Simulation summary

(10$\bar{1}$0) Y$_{2}$IrGa$_{3}$ surface [P6$_{3}$/mmc, no. 194], 14.1 Å thick film | r2SCAN+SOC | WF: 3.12 eV
(11$\bar{2}$0) PdCuSn$_{2}$ surface [P$\bar{3}$m1, no. 164], 8.2 Å thick film | r²SCAN | density of states within about 0.2 eV of the Fermi energy: 0.466 states/eV per atom
MgZrCu$_{4}$ [F$\bar{4}$3m, no. 216], neutral magnesium-site vacancy, calculated in a cell of 24 atoms | GGA-PBEsol | density of states within about 0.4 eV of the Fermi energy: 0.556 states/eV per atom
Cs2OsO2Cl4 [I4/mmm] | SG4 | mean clamped-ion dielectric constant: 2.683 | polarization-averaged long-wavelength refractive index: 1.638
NaRhSe$_{2}$ [R$\bar{3}$m, no. 166] | SCAN (remark: doubtful: it includes the strain energy of another functional's geometry) | E$_{form}$: -0.83 eV atom⁻¹
D019 Ti$_{3}$In [P6$_{3}$/mmc, no. 194], indium-site gold, substitution level 1/6 | r2SCAN+SOC | density of states within about 0.4 eV of the Fermi energy: 1.189 states/eV per atom
(100) LaCuS$_{2}$ surface [Pnma, no. 62], 14.3 Å thick film | HLE16 | ionisation energy: 6.77 eV
Ta$_{2}$CuAl$_{5}$ [P4/mmm, no. 123], neutral copper-site vacancy, calculated in a cell of 32 atoms | GGA-PBEsol | density of states within about 0.4 eV of the Fermi energy: 0.569 states/eV per atom
SrRh6As4 [P-6m2] | mBEEF | density of states within about 0.4 eV of the Fermi energy: 0.456 states/eV per atom
(100) Pu$_{2}$Pt$_{2}$In surface [P4/mbm, no. 127], 3.8 Å thick film | GGA-PBEsol (remark: not the ground state) | net magnetic moment μ: 2.28 μB per atom
NbMnCoGa [F-43m] | GGA-PBEsol | E$_{form}$: -0.27 eV atom⁻¹
MgAl$_{2}$Se$_{4}$ [P$\bar{4}$2m, no. 111], aluminum-site indium, substitution level 1/8 | DFT-LDA | substitution energy: 0.85 eV
(110) PtNiAl$_{2}$ surface [Fm$\bar{3}$m, no. 225], 10.5 Å thick film | HSE (remark: doubtful: it includes the strain energy of another functional's geometry) | surface energy γ: 1.42 J/m^2
(110) MgPd$_{5}$Al$_{4}$ surface [P4/mmm, no. 123], 4.3 Å thick film | GGA-PBEsol | calculated electronic band gap: 0.00 eV
MnAs$_{2}$F$_{12}$, free-standing 2D crystal | GGA-PBEsol | largest local spin magnetic moment μ$_{spin}$: 4.346 μ_B
Zr$_{5}$S$_{4}$ [I4/m, no. 87] | GGA-PBEsol | density of states within about 0.4 eV of the Fermi energy: 0.660 states/eV per atom
(001) FeCoNi surface [Pnma, no. 62], 14.9 Å thick film | r²SCAN (remark: doubtful: the cells may differ in a second way, such as a distortion that only some of them made, so their differences needn't come from the stated change) | surface energy γ: 2.09 J/m^2
Ga$_{3}$AlBAs$_{5}$ [Cm, no. 8] | r²SCAN | orientationally averaged effective hole mass (harmonic average): 0.164 mₑ
Ca2MgCu4 [I4/mcm], (101) surface, 6.0 Å film | r²SCAN | surface energy γ: 0.93 J/m^2
NbNi$_{5}$ [P$\bar{1}$, no. 2] | GGA-PBEsol | density of states within about 0.4 eV of the Fermi energy: 0.955 states/eV per atom
RbTmO2 [R-3m], (11-20) surface, 3.4 Å film | GGA-PBEsol | calculated electronic band gap: 0.00 eV
(001) Ca$_{2}$NF surface [Fd$\bar{3}$m, no. 227], 4.9 Å thick film | HSE | ionisation energy: 3.33 eV
tetragonal SrHfO$_{3}$, hafnium-site bismuth, substitution level 1/8 | optB86b-vdW (remark: doubtful: it includes the strain energy of another functional's geometry) | substitution energy: 8.99 eV
TaNbAgS$_{4}$, neutral niobium-site vacancy in a sheet, calculated in a cell of 28 atoms | optB88-vdW | density of states within about 0.4 eV of the Fermi energy: 0.472 states/eV per atom
(100) K2NiF4-type Ca$_{2}$SiO$_{4}$ surface, 5.3 Å thick film | HSEsol | CBM depth below vacuum: 1.48 eV
Rb$_{2}$ZnTe$_{2}$ [Ibam, no. 72], tellurium-site phosphorus, substitution level 1/12 | r²SCAN | net spin magnetic moment per cell: 1 μ_B | largest local spin magnetic moment μ$_{spin}$: 0.448 μ_B
Hg$_{4}$Tl$_{8}$TeSeO$_{2}$ [C2/m, no. 12] | GGA-PBEsol | atomic volume: 27.8 Å^3/atom
Hg$_{2}$Zn$_{4}$SeTe$_{5}$ [Cm, no. 8], neutral tellurium on the mercury site (next to 2 Se and 2 Te), calculated in a cell of 36 atoms | HSE | calculated maximum gap around the Fermi energy: 1.374 eV | calculated energy of the lowest unoccupied state relative to the highest occupied state: 1.374 eV
Zr$_{3}$AlN [Cmcm, no. 63], zirconium-site titanium (14-fold site), substitution level 1/18 | optPBE-vdW | density of states within about 0.4 eV of the Fermi energy: 0.652 states/eV per atom
Pb$_{3}$SnSSe$_{3}$ [Pmm2, no. 25], selenium-site chlorine (site 2 of 3), substitution level 1/12 | DFT-LDA | calculated energy of the lowest unoccupied state relative to the highest occupied state: 0.000 eV
V$_{6}$Cr$_{5}$Al [C2/m, no. 12], vanadium-site titanium (next to 1 Al, 7 Cr and 6 V), substitution level 1/12 | r²SCAN | a-axis lattice constant: 7.163 Å | lattice parameter b: 12.51 Å | unit cell dimension c: 4.109 Å | average distance from the dopant site to its 14 nearest neighbors: 2.731 Å | atomic volume change ΔΩ/Ω$_{0}$: 1.029 %
CrOCl, oxygen-site nitrogen in a sheet, 25% N doping | GGA-PBEsol (remark: doubtful) | WF: 6.02 eV